## gas-phase dissociation nPrSH⁻ (in loosely held pieces) → CH2CH2SH⁻ (as loosely held pieces) + CH3, parent molecule: 1-propanethiol
ωB97M-V//ωB97X-D3(BJ) results
remark: not checked against measurements; the ion is at best metastable
energy change on dissociation at 0 K: 1.05 eV